According to ωB97X-D3(BJ), gaseous ScMe (name: methylscandium) has a Hirshfeld atomic charge of Sc of 0.26 e and a Hirshfeld partial charge on the methyl (Me) ligand of -0.26 e.

At the ωB97X-D3(BJ) level, gaseous ScI⁻ (doublet, anion of: scandium monoiodide) shows a Hirshfeld atomic charge of Sc of -0.56 e, a Hirshfeld atomic charge of I of -0.44 e, a Hirshfeld atomic spin population of scandium of 0.99 and a Hirshfeld atomic spin population of iodine of 0.01.

At the ωB97X-D3(BJ) level, gaseous ScFCl2 (name: dichlorofluoroscandium) shows a Hirshfeld atomic charge of Sc of 0.80 e, a Hirshfeld atomic charge of F of -0.30 e and a Hirshfeld atomic charge of each Cl of -0.25 e.

According to ωB97X-D3(BJ), gaseous ScCl2(NHMe) (name: dichloro(methylamido)scandium) has a Hirshfeld atomic charge of Sc of 0.70 e, a Hirshfeld atomic charge of each Cl of -0.28 e and a Hirshfeld charge on the methylamido ligand of -0.15 e.